Compound	Symmetry	System	Functional	Remark	⁹¹Zr quadrupole coupling constant C_Q [MHz]
monoclinic ZrO2	P2_1/c	niobium-silicon pair (Nb_Zr–Si_Zr), charge 0, spin 1/2, about C1 symmetry, nucleus: Zr with 7 O at 2.03 to 2.36 Å, 3.5 Å from the atom with the most spin	PBEsol on HSE06 geometries	not checked against measurements	-50.5
hafnium zirconium oxide (HfZrO4)	Pc	fluorine-titanium pair (F_O–Ti_Hf), polar orthorhombic phase, Hf and Zr in alternate (001) planes, charge +2, spin 1/2, on the O site with 1 Hf and 2 Zr at a mean 2.11 Å, about C1 symmetry, nucleus: Zr with 7 O at 2.02 to 2.36 Å, 2.36 Å from the atom with the most spin	DD-PBE0 on HSE06 geometries	not checked against measurements	-45.5